PBEsol+D3(BJ) predicts that Na3SrCa2AsSb2 in Amm2 has an E_f of -0.87 eV/atom.
PET-OMat-S (machine-learned potential) predicts that TiPtPdZn in I-4m2 has an E_f of -0.74 eV/atom.
MACE-MPA-0 (machine-learned potential) predicts that Ag2CuRu in P4mm has an E_f of 0.30 eV/atom.
PET-OMAD-S (machine-learned potential) predicts that Sn4Zn2S3Se3 in P3m1 has an E_f of -0.38 eV/atom.
LDA predicts that Ca3SrTa2O9 in P6_3/m (remark: doubtful: it includes the strain energy of another functional's geometry) has an E_f of -3.36 eV/atom.
HSE06 predicts that KIrSe2 in P-3m1 has an E_f of -0.82 eV/atom.
r2SCAN predicts that VTa2B2 in P4/mbm has an E_f of -0.82 eV/atom.
PET-OMat-S (machine-learned potential) predicts that RbNaZn2P2 in P-3m1 has an E_f of -0.43 eV/atom.